Simulation summary

| compound | symmetry | case | theory | M_tot (q = +1) [Bohr magnetons] | M_tot (q = 0) [Bohr magnetons] | M_tot (q = -1) [Bohr magnetons] | M_tot (q = -2) [Bohr magnetons] |
|---|---|---|---|---|---|---|---|
| monoclinic HfO2 | P21/c | Y on Hf's site next to a vacancy of O | hybrid DFT (HSE06) | 0 | 1 | 0 | 1 |